Calculated properties

formula & space group & case & lab value & theory & remark & result \\
\hline
CuAu3 & - & thin film exposing the (111) face, ≈9 Å thick, Au → Mg substitution at the outermost Au sites & - & GGA-PBEsol & doubtful & average DOS within approximately ±0.2 eV of the Fermi level 0.394 states/eV per atom \\
trigonal GaInAsBi & No. 156 & (11-20)-oriented surface, slab thickness = 4.3 Å & - & r²SCAN & doubtful: it includes the strain energy of another functional's geometry & γ_surf 0.4 J/m² \\
orthorhombic Sn4Pt & No. 68 & - & - & r²SCAN & - & average DOS within approximately ±0.2 eV of the Fermi level 0.310 states/eV per atom \\
monoclinic PtCo2Fe & No. 12 & - & - & DFT-LDA & - & lattice parameter a 8.326 Å; cell length b 2.580 Å; c-axis lattice parameter 4.397 Å; angle between the a and c axes of the conventional cell 101.0 ° \\
anti-rutile dititanium nitride & - & neutral H interstitial (H_i), 24-atom host supercell & - & vdW-DF & - & average DOS within approximately ±0.4 eV of the Fermi level 0.480 states/eV per atom \\
trigonal MoTaN2 & No. 164 & (10-10)-oriented surface, slab thickness = 7.4 Å & - & GGA-PBE & - & WF 4.4 eV \\
orthorhombic InSc3YN5 & No. 44 & neutral missing Sc atom (VSc) (site 2 of 3), 30-atom host supercell & - & GGA-PBEsol & doubtful & M_tot per cell 0.412 Bohr magnetons; maximum site-projected spin moment 0.054 Bohr magnetons \\
LaNiBP & P4/nmm & - & - & MACE-MPA-0 (machine-learned potential) & - & ΔH_f -0.7 eV per atom \\
D022 niobium trialuminide & - & Nb-site Ta (TaNb), 1 in every 9 substituted & - & MACE-MPA-0 (machine-learned potential) & - & ΔE_sub 0.4 eV \\
orthorhombic Al2Ga2PN3 & No. 42 & (110)-oriented surface, slab thickness = 4.8 Å & - & GGA-PBE & - & average nearest-neighbour interatomic distance 1.877 Å; distance between the top and bottom atomic planes of the slab 3.668 Å; minimum nearest-neighbour distance 1.838 Å \\
trigonal ordered CuIn0.5Ga0.5O2 & No. 164 & Ga-site Sn (SnGa), 1 in every 4 substituted & - & PET-MAD-S 1.6 (machine-learned potential) & - & ΔE_sub 1.6 eV \\
orthorhombic ordered Sn0.5Si0.5O2 & No. 65 & neutral Li interstitial (Li_i), 24-atom supercell, referenced to the pure elements & - & MS2 & doubtful: it includes the strain energy of another functional's geometry & E_form 0.9 eV \\
Pt2Te3 & C2/m & neutral Te-on-Pt antisite (next to 3 Pt and 3 Te), 30-atom cell & - & PBE+D3(BJ) & - & mean outward displacement of first-shell atoms from the defect site 0.180 Å; largest host-atom relaxation distance 0.304 Å \\
orthorhombic ordered ZnS0.4Se0.4Te0.2 & No. 44 & (100)-oriented surface, slab thickness = 4.0 Å & - & HSE03 & - & calculated minimum vertical band gap 2.606 eV \\
GeSi4 & C2/m & (001) surface, 8.3 Å film, hydrogen-capped & - & HSE06@PBE & - & calculated minimum vertical band gap 2.276 eV \\
orthorhombic nickel monosilicide & No. 62 & (100)-oriented surface, slab thickness = 7.7 Å & NiSi (Pnma): work function 4.7 eV & GGA-PBE & - & WF 4.8 eV \\
L10 iron platinum & - & (110)-oriented surface, slab thickness = 5.7 Å & - & GGA-PBE & - & total magnetic moment per atom 1.8 Bohr magnetons per atom \\
FePTe3 & - & 2D sheet & - & GGA-PBE & - & lattice parameter a 6.680 Å; average nearest-neighbour interatomic distance 2.489 Å; distance between the outermost atomic planes 3.006 Å; Fe–neighbour distance averaged over the 6 closest atoms 2.568 Å \\
monoclinic ordered PbSe0.5Te0.5 & No. 12 & (100)-oriented surface, slab thickness = 21.7 Å & - & GGA-PBEsol & - & ionization potential (IP) 4.1 eV \\
hexagonal ordered Nb0.5Ta0.5MoS4 & No. 187 & neutral S-on-Mo antisite (SMo), 36-atom supercell, referenced to the pure elements & - & MACE-MPA-0 (machine-learned potential) & doubtful: it includes the strain energy of another functional's geometry & E_form 5.0 eV \\
SnGe5 & Imm2 & (010) surface, 12.4 Å film, hydrogen-capped & - & WC & - & ionization potential (IP) 4.1 eV \\
monoclinic indium monotelluride (InTe) & No. 12 & (110)-oriented surface, slab thickness = 16.6 Å & - & GGA-PBE & - & ionization potential (IP) 5.1 eV \\
trigonal PdRb2C2 & No. 164 & (11-20)-oriented surface, slab thickness = 8.0 Å & - & r²SCAN & - & ionization potential (IP) 2.6 eV \\
monoclinic Al2Ga2N3As & No. 6 & N-site C (CN) (site 2 of 3), x_C = 8.33% & - & GGA-PBE & - & average DOS within approximately ±0.4 eV of the Fermi level 0.058 states/eV per atom \\
YN & P63/mmc & Si substituting for N, 1 in 24 & - & DFT-LDA & doubtful: the moment doesn't fit the electron count, so bands are partly filled on this k-mesh & M_tot per cell 0.749 Bohr magnetons; maximum site-projected spin moment 0.153 Bohr magnetons \\
GaVC2 & R3m & (11-20) surface, 9.9 Å film & - & GGA-PBEsol & - & ionization potential (IP) 4.5 eV \\
orthorhombic magnesium germanium nitride & No. 33 & (010)-oriented surface, slab thickness = 13.3 Å & - & GGA-PBE & - & EA 3.4 eV \\
Lu2MgS4 & Fd-3m & - & - & GGA-PBE & - & calculated energy gap 2.0 eV \\
ordered Ga0.25Al0.75 & - & thin film exposing the (100) face, slab thickness ca. 13 Å, Miller indices {211} in the underlying cubic lattice, Si substitution at the outermost Ga positions & - & GGA-PBEsol & doubtful: the k-mesh, or the interpolation on it, may be too coarse & average DOS within approximately ±0.2 eV of the Fermi level 0.381 states/eV per atom \\
InBiSe3 & - & In-site Ca (CaIn) in a sheet, in-plane ε_xx = ε_yy = -0.8%, 1/7 substitution & - & r²SCAN & doubtful & M_tot per cell 1 Bohr magnetons \\
rhombohedral ordered In0.6Ga0.4P0.8As0.2 & No. 160 & (11-20)-oriented surface, slab thickness = 6.2 Å & - & GGA-PBEsol & - & ionization potential (IP) 5.2 eV \\
rhombohedral aluminum oxide (Al2O3) & No. 148 & neutral missing Al atom (VAl) (site 3 of 3), 40-atom host supercell & - & GGA-PBEsol & - & mean outward displacement of first-shell atoms from the defect site 0.133 Å; largest host-atom relaxation distance 0.178 Å \\